Calculated properties

Within PET-OMAD-S (machine-learned potential), the (101) tetragonal AuCu surface in I4_1/amd, #141 (10.3 Å thick) is found to have a specific surface energy of 1.61 J m-2.
The (110) surface of Hf5Rh4Cu in P4/mmm (6.9 Å film) was studied in PET-MAD-S 1.6 (machine-learned potential), where its specific surface energy equals 1.76 J m-2.